DFT results

Q: What does HSE06 give for a defect pair of Ge on the Y site and Hf on the Y site (Ge_Y–Hf_Y) in cubic Y2O3 (remark: some electrons of Ge_Y(-3) may be the host's own)?
A: The binding energy (positive if they attract) (Fermi level at the conduction band's bottom) is 0.46 eV.

Task: estimate the HSE06 result for a defect pair of Al on the Si site and N on the O site (Al_Si–N_O) in hafnon (HfSiO4) (remark: Al_Si–N_O(+4) has rearranged away from the named sites; N_O(+5) may not be converged; the host may rearrange around N_O(+5)).
Answer: binding energy (positive if they attract) (Al_Si(-1) + N_O(+5) → Al_Si–N_O(+4)) 4.43 eV